First-principles data

Calculations on Mg substituting for one Ru atom 2.3 Å beneath the stepped Ru(10-15) surface with rev-vdW-DF2 yield a height of Mg above the clean surface's top atoms of -2.35 Å, a displacement of Mg from the lattice site of 0.07 Å, a distance from Mg to the nearest Ru of 2.61 Å, a Bader charge of Mg of 1.50 e and a largest displacement of a host atom of 0.11 Å.